Simulation summary

Compound  Symmetry  Method  Remark  Result  observed
MoO₆V₃  R3  r2SCAN+U  -  max. atomic moment 1.61 μB; magnetic polarization J 0.00 T; ferromagnetic stabilization energy relative to the lowest competing magnetic order -64 meV per magnetic atom  -
MnPd3Ge2  Pnma  r2SCAN  the magnetic order is undecided  max. atomic moment 3.97 μB; magnetic polarization J 0.51 T; Fermi-level spin polarization magnitude 25 %; ferromagnetic stabilization energy relative to the lowest competing magnetic order 3 meV per magnetic atom  -
NaCa3RuO6  R-3c  r2SCAN  -  max. atomic moment 1.55 μB; magnetic polarization J 0.00 T; ferromagnetic stabilization energy relative to the lowest competing magnetic order -30 meV per magnetic atom  -
La17Sn6VO36  P1  r2SCAN  the magnetic order is undecided  max. atomic moment 1.44 μB; magnetic polarization J 0.02 T; ferromagnetic stabilization energy relative to the lowest competing magnetic order 0.0 meV per magnetic atom  -
Ga₃Ti₅Zn  P6₃/mcm  r2SCAN  -  max. atomic moment 0.52 μB; magnetic polarization J 0.00 T; Fermi-level spin polarization magnitude 0.00 %; ferromagnetic stabilization energy relative to the lowest competing magnetic order -6 meV per magnetic atom  -
Ca2Fe2O7  Fd-3m  r2SCAN  -  max. atomic moment 2.38 μB; magnetic polarization J 0.58 T; Fermi-level spin polarization magnitude 26 %; ferromagnetic stabilization energy relative to the lowest competing magnetic order 7 meV per magnetic atom  -
Cr₈O₂₁  P-1  r2SCAN  -  max. atomic moment 2.17 μB; magnetic polarization J 0.00 T; ferromagnetic stabilization energy relative to the lowest competing magnetic order -27 meV per magnetic atom  -
C₄NSc₈  R-3m  r2SCAN  -  max. atomic moment 0.05 μB; magnetic polarization J 0.06 T; Fermi-level spin polarization magnitude 51 %  -
Ag₆F₁₂Pd  R-3  r2SCAN  -  max. atomic moment 0.23 μB; magnetic polarization J 0.08 T; Fermi-level spin polarization magnitude 100 %; ferromagnetic stabilization energy relative to the lowest competing magnetic order 6 meV per magnetic atom  -
MnNbOF₅·4H₂O  P2₁  r2SCAN+U+rVV10  -  max. atomic moment 4.22 μB; magnetic polarization J 0.00 T; ferromagnetic stabilization energy relative to the lowest competing magnetic order -1 meV per magnetic atom  -
rhodochrosite (MnCO3)  R-3c  HSE06  -  max. atomic moment 4.33 μB; magnetic polarization J 0.00 T; ferromagnetic stabilization energy relative to the lowest competing magnetic order -13 meV per magnetic atom  ordered moment = 5 μB (calcite, for Mn)
Ag₈Hg₃PdSe₁₆Sn₄  Cm  r2SCAN+rVV10  -  max. atomic moment 0.67 μB; magnetic polarization J 0.00 T; ferromagnetic stabilization energy relative to the lowest competing magnetic order -5 meV per magnetic atom  -